Q: What does r2SCAN give for nitrogen trapped by the aluminum vacancy in titanium trialuminide [No. 139] (energetically preferred Al site, 3 Al and 2 Ti in the coordination shell of N)?
A: The N Bader charge is -2.21 e and the Bader atomic volume of nitrogen is 15.2 Å³.

Q: What does CCSD(T)//ωB97X-D3(BJ) give for the gas-phase ion-pair formation e⁻ + AlCl2(NEtMe) → AlCl2⁻ + NEtMe⁺ (rearranged) + e⁻ (remark: not checked against measurements)?
A: The thermochemical onset at 0 K is 6.93 eV.

Task: estimate the HSE06//r2SCAN+rVV10 result for initially bare bixbyite In2O3(111), after replacing 5.1 O per nm² by S (1.78 nm^2 surface supercell).
Answer: valence-band maximum (VBM) of the upper half-slab on the absolute vacuum scale -7.11 eV and local LUMO energy in the slab's upper half (vacuum level as zero) -4.08 eV

Task: estimate the B3LYP-D4/C-PCM result for the aqueous cleavage of the Si-N bond of Si(OSiH3)(NH2)2-NHSiH3 (a cluster model of silicon oxynitride) by F⁻ (3 further explicit waters, etchant at 1 mol/L, associative path) (remark: this method missed its lab check; ωB97M-V's Si-N barriers are far below those from measured etch rates).
Answer: increase in Gibbs energy at 25 °C across the pair of points setting the barrier in ωB97M-V 88.3 kJ/mol

Q: What does PBEsol give for polar orthorhombic (Pca21) ZrO2 with Al on 6.25% of the cation sites and Ta on 6.25% of the cation sites (at zero stress, single quasirandom Zr28Al2Ta2O64 supercell without domain walls, tensor axes: 1 long axis, 3 along P (P = 0 in fluorite)) (remark: not checked against measurements)?
A: The stiffness tensor element c44 is 77 GPa, the stiffness tensor element c55 is 70 GPa and the stiffness tensor element c66 is 107 GPa.

Task: estimate the r2SCAN on r2SCAN+rVV10 geometries result for the reaction B-O + HCl → B-Cl + H-O of one molecule with one B-O bond in B- and P-doped silica glass with B:P:Si = 3:2:14 (simulated as Si28B6P4O75) (at a representative 1.38 Å B–O bond, attacked B coordinated by 3 O, leaving O by 1 B and 1 P, B–O–P angle 142°) (remark: not checked against measurements; the glass is a bond-switching model).
Answer: E(pre-reaction complex) − E(empty glass) − E(free molecule) 0.08 eV

Task: estimate the r2SCAN result for polar orthorhombic (Pca21) ZrO2 with Sr on 3.12% of the cation sites and Ta on 6.25% of the cation sites (fully relaxed, single Zr29Ta2SrO64 SQS).
Answer: mean strain-clamped static permittivity, electronic plus ionic 26.7, clamped static relative permittivity along a (long axis) 22.6, ε22^S (static) 29.4 and static dielectric constant along the polar c axis at fixed strain 28.1

Q: What does HSE06 on r2SCAN+rVV10 geometries give for a free-standing (001) film of 6 cation layers cut from tetragonal (P42/nmc) ZrO2 (indexed on a 3.6 × 3.6 × 5.2 Å cell, with 2 H2O taken up on each face per 26 Å² cell) (remark: not checked against measurements; the film left that phase as it relaxed, and what it became depends on the search; sensitive to the arrangement of H)?
A: The abs. face-to-face vacuum-level offset is 0.00 eV.

Q: What does ωB97M-V/SMD//B3LYP-D4 give for the wet-etch step in which aqueous HF2⁻ breaks the Ga-O bond of the Ga2O3 cluster model Ga(OH)2(H2O)-OGa(OH)2(H2O) (pathway with the entering group first bound to the metal, at 1 M etchant with 3 more explicit waters) (remark: this method missed its lab check; includes the metal's uptake of water; the metal may hold too few waters; forms with a further bridge, which can be much lower, were left out)?
A: The electronic energy of the post-reaction complex with respect to the separated reactants is -112.5 kJ/mol.

Task: estimate the r2SCAN result for a Zn atom (bonded to 4 O and 1 H; to 4 O without the defect; 1.80 Å from the defect) at interstitial H (charge -1; as H on metal; nearest metals In at 1.8 Å, Zn at 1.8 Å, In at 3.0 Å, Zn at 3.1 Å and Zn at 3.2 Å) in amorphous In-Ga-Zn-O (In:Ga:Zn = 2:1:2) (remark: such values missed their lab check; a learned potential made the glass; usually not the lowest form at this charge).
Answer: ⁶⁷Zn quadrupole coupling constant (C_Q) -15.2 MHz and ηQ 0.44

Q: What does ωB97M-V/SMD//B3LYP-D4 give for the bond-cleaving attack of water, assisted by H3PO4, on the Si–N bond of the SiON cluster model Si(NHSiH3)(OSiH3)(OH)-NHSiH3 in the aqueous phase (plus 3 explicit H2O, etchant conc. 1 M, proceeding associatively) (remark: this method missed its lab check)?
A: The ΔE_elec of the reactant complex vs. separated reactants is -39.1 kJ/mol, the TS1 electronic energy relative to the free reactants (Si-O bond forms) is -29.4 kJ/mol, the electronic energy of adduct IM1 with respect to the separated reactants is -45.7 kJ/mol, the electronic energy ΔE of the second TS (transfer of H) measured from the separated reactants is -39.6 kJ/mol, the electronic energy of the adduct intermediate IM2 with respect to the separated reactants is -48.7 kJ/mol and the ΔEel of the Si–N bond-breaking transition state TS3 vs. separated reactants is -41.2 kJ/mol.

Task: estimate the PBEsol result for Ruddlesden-Popper Ca3Ti2O7 (stress-free, space group Cmc21, the ideal Ruddlesden-Popper cell's axes a ≤ b, single domain at 0 K and fixed strain) (remark: the same calculation in r2SCAN+rVV10 missed its lab check; the cell is polar, so this may be a frozen ferroelectric's response).
Answer: static dielectric tensor component εaa 90.6, static relative permittivity along the b axis 90.6 and static relative permittivity along the c axis 26.6

Q: What does r2SCAN on HSE06 geometries give for interstitial Fe in alpha-quartz SiO2 [P3221] (charge +2, spin 2, about C1 symmetry, nucleus: O with 2 Si at 1.64 to 1.66 Å, 2.46 Å from the atom with the most spin) (remark: in a test radical the isotropic part was over 25% off the all-electron value)?
A: The ¹⁷O A_iso is -6.55 MHz and the ¹⁷O anisotropic HFCC A_aniso (A∥ = A_iso + 2A_aniso) is -1.78 MHz.

Task: estimate the optB88-vdW//rev-vdW-DF2 result for the reaction Al(N(CH3)2)2* + RuCl4* → Al(N(CH3)2)2Cl* + RuCl3* on Al-terminated RuAl(100) (remark: the same calculation in rev-vdW-DF2 missed its lab check; close to its periodic image, so may depend on the cell's size).
Answer: activation energy relative to the separately adsorbed reactants 0.02 eV

Task: estimate the PBE0-D3(BJ)//ωB97X-D3(BJ) result for the electron-impact fragmentation of PtBr2(CO) gas into the anion PtBr2⁻ and the cation CO⁺ (remark: not checked against measurements).
Answer: thermochemical onset at 0 K 12.33 eV

Q: What does HSE06 give for a Si–vacancy defect pair (SiAl–VAl) in α-aluminum oxide [No. 167] (charge +1, spin 3/2, about C3 symmetry, nucleus: Al with 6 O at 1.84 to 1.99 Å, 1.87 Å from the atom with the most spin, mean of 3 alike) (remark: the ground state is unsure)?
A: The ²⁷Al CQ is -1.92 MHz, the quadrupolar asymmetry parameter ηQ is 0.38, the spin density integrated over the atom's Voronoi cell is -0.005 electrons, the net s-electron spin within the atom's projector augmented-wave sphere is -0.002 electrons and the p-projected spin magnetization within the atom's PAW sphere is -0.004 electrons.